Simulation summary

δ-MoN [#186] was studied in PBEsol, where its density of states within about 0.4 eV of the Fermi energy equals 0.405 states/eV per atom.
Within WC, gray As [R-3m] is found to have a density of states within about 0.4 eV of the Fermi energy of 0.143 states/eV per atom.
ordered Hf₀.₅Ti₀.₅Si₂ [#2] was studied in PBEsol, where its density of states within about 0.4 eV of the Fermi energy equals 0.269 states/eV per atom.
In₄AsP₂N [#111] was studied in LDA (remark: doubtful), where its density of states within about 0.4 eV of the Fermi energy equals 0.083 states/eV per atom.